First-principles data

CoSi [P213], interstitial P, most stable site, P takes a site of Si and pushes that atom out, P next to 6 Co and 2 Si, one Si atom moved from its own site to a site of Co, host Co displaced off the lattice sites
functional: DFT (r2SCAN)
minimum P-Co distance: 1.96 Å
minimum P-Si distance: 2.41 Å
d(P–V_Si) with the vacancy at the nearest ideal Si site: 0.54 Å